Simulation summary

r²SCAN gives Sc5In2Te2 [Cmce] an elastic stiffness constant C44 of 36.2 GPa, an elastic stiffness constant C55 of 39.4 GPa and an elastic stiffness constant C66 of 29.3 GPa.